Computed values

Calculations on Ba2NiAsO6 (space group #166) with r2SCAN+U yield a net magnetic moment of 0.00 μB per atom.

Calculations on Li15Zn2Si3 (space group #166) with PBE yield a net magnetic moment of 0.00 μB per atom.

With r²SCAN, we obtain for Cr2CoB2 (space group Immm) a net magnetic moment of 0.00 μB per atom.

With r²SCAN, we obtain for YPd5Au2 (space group #123) a net magnetic moment of 0.00 μB per atom.

With r²SCAN, we obtain for CsCr3O8 (space group #147) (remark: the magnetic order is undecided) a net magnetic moment of 0.25 μB per atom.

With r2SCAN+U, we obtain for Ca2CoFeO6 (space group P-1) a net magnetic moment of 0.70 μB per atom.

With r2SCAN+rVV10, we obtain for U5Sb4 (space group P63/mcm) (remark: the magnetic order is undecided) a net magnetic moment of 2.02 μB per atom.

With r²SCAN, we obtain for indium(III) antimonide (space group #136) a net magnetic moment of 0.00 μB per atom.

With rev-vdW-DF2, we obtain for thallium indium sulfide (space group #166) a net magnetic moment of 0.00 μB per atom.

With r²SCAN, we obtain for BaMn3S4 (space group #3) a net magnetic moment of 0.62 μB per atom.

With r²SCAN, we obtain for Li2MnOS (space group #139) a net magnetic moment of 0.00 μB per atom.

With r²SCAN, we obtain for Zr2CuHg (space group #225) a net magnetic moment of 0.27 μB per atom.

With r2SCAN+U, we obtain for CsFeO2 (space group #122) a net magnetic moment of 0.00 μB per atom.

Calculations on V5Cr2C5 (space group #12) with r²SCAN yield a net magnetic moment of 0.00 μB per atom.

Calculations on CsLa2Br4Cl (space group #12) with HSE06+D3 yield a net magnetic moment of 0.00 μB per atom.

Calculations on aluminum orthophosphate (space group #82) with r2SCAN0 yield a net magnetic moment of 0.00 μB per atom.